Computed values

| formula | space group | theory | result |
|---|---|---|---|
| rhombohedral ZnSrAsI | #166 | HSE06+D3 | volume 30.1 Å^3/atom |
| hexagonal GaTi₄Ge | #187 | LAK | computed energy band gap 0.00 eV |